compound & space group & system & theory & theoretical direct band gap [eV] \\
\hline
RbO3Cl & R3m & (11-20) surface, 6.1 Å film & HSE06@PBE & 6.777 \\
Al₅As₄Sb & R3m & - & HSE06 & 1.571 \\